According to SCAN, Ir2CuAl4 in No. 166 (remark: doubtful: it includes the strain energy of another functional's geometry) has a formation energy per atom of -0.88 eV/atom.
At the MACE-MPA-0 (machine-learned potential) level, PdCdCu3 in No. 15 shows a formation energy per atom of -0.07 eV/atom.